the infinite-layer NiNdO2(112) surface was studied in r2SCAN, where its specific surface energy equals 1.24 J m⁻².
A (10-11)-oriented surface of silver cobaltite (AgCoO2) (P6_3/mmc, hexagonal) (NSP calculation) was studied in r2SCAN+U (remark: may be polar), where its specific surface energy equals 1.53 J m⁻².
Within r2SCAN+rVV10, the CrOF(001) surface (Pmmn, orthorhombic) is found to have a specific surface energy of 0.22 J m⁻².
Within r2SCAN, the La2CaO4(111) surface (Cmce, orthorhombic) (remark: perhaps lowered by a distortion) is found to have a specific surface energy of 0.75 J m⁻².
Within r2SCAN, the Sn8PdNi7(01-1) surface (P-1, triclinic) (NSP calculation) is found to have a specific surface energy of 1.13 J m⁻².
Within r2SCAN, the (130) surface of Sc2ZnN (Cmcm) is found to have a specific surface energy of 1.47 J m⁻².
the In3AsP2(141) surface (Imm2, orthorhombic) was studied in r2SCAN, where its specific surface energy equals 0.80 J m⁻².
the GaCd2CuTe4(102) surface (I-42m, tetragonal) was studied in r2SCAN+rVV10, where its specific surface energy equals 0.43 J m⁻².
Within r2SCAN, the mu-phase Fe6Ta7(01-15) surface is found to have a specific surface energy of 2.99 J m⁻².
Within r2SCAN+rVV10, the (111) surface of Na5AsS4Br2 (Amm2) is found to have a specific surface energy of 0.38 J m⁻².
Within r2SCAN, the InLa2Te(110) surface (Fm-3m, cubic) is found to have a specific surface energy of 0.49 J m⁻².
Within r2SCAN+rVV10, the (01-18) surface of MgCdTeS (R3m) is found to have a specific surface energy of 0.40 J m⁻².
Within r2SCAN, the ZnBaSbF(114) surface (P4/nmm, tetragonal) is found to have a specific surface energy of 0.52 J m⁻².
The (110) surface of ZrOSe (P213) was studied in r2SCAN, where its specific surface energy equals 0.74 J m⁻².
Within r2SCAN, the TiGe2O6(100) surface (P4_2/mnm, tetragonal) is found to have a specific surface energy of 1.04 J m⁻².
Within r2SCAN, the In2BiO5(110) surface (C2/c, monoclinic) is found to have a specific surface energy of 0.69 J m⁻².
A (010)-oriented surface of barium superoxide (Ba(O2)2) (C2/c, monoclinic) was studied in r2SCAN+rVV10, where its specific surface energy equals 0.41 J m⁻².
the In2CuSe4(311) surface (Fd-3m, cubic) was studied in r2SCAN+rVV10, where its specific surface energy equals 0.44 J m⁻².
the InMnBiO5(021) surface (Pbam, orthorhombic) was studied in r2SCAN+U, where its specific surface energy equals 0.95 J m⁻².
the MgAg2SiTe4(001) surface (I-42m, tetragonal) was studied in r2SCAN+rVV10, where its specific surface energy equals 0.34 J m⁻².
the AlBa5I4(231) surface (I4/m, tetragonal) was studied in r2SCAN, where its specific surface energy equals 0.32 J m⁻².
Within r2SCAN, the PtGd3(110) surface (Pnma, orthorhombic) is found to have a specific surface energy of 1.02 J m⁻².
Within r2SCAN, the ZnHgMg2S4(103) surface (I-42m, tetragonal) is found to have a specific surface energy of 0.68 J m⁻².
Within r2SCAN, the Ir2CaBa3O9(10-11) surface (P-3m1, trigonal) is found to have a specific surface energy of 1.21 J m⁻².
Within r2SCAN, the (101) surface of SrPdPb (Pnma) is found to have a specific surface energy of 0.59 J m⁻².
the Cu3Au-type Mn3Sb(111) surface was studied in r2SCAN, where its specific surface energy equals 0.95 J m⁻².
the La4SiO2(11-23) surface (R-3m, rhombohedral) was studied in r2SCAN+rVV10, where its specific surface energy equals 0.81 J m⁻².
the Sc3SiN2(21-30) surface (P6_3/mmc, hexagonal) was studied in r2SCAN, where its specific surface energy equals 1.72 J m⁻².
Within r2SCAN, the Ga5Ni3Dy2(010) surface (Ibam, orthorhombic) is found to have a specific surface energy of 1.46 J m⁻².
Within r2SCAN, the Co3W(11-24) surface (P-6m2, hexagonal) is found to have a specific surface energy of 2.26 J m⁻².
Within r2SCAN, the (111) surface of NiPdSi2 (Pmc21) (no spin) is found to have a specific surface energy of 1.52 J m⁻².
the GdSbTe3(01-18) surface (R3m, rhombohedral) was studied in r2SCAN, where its specific surface energy equals 0.35 J m⁻².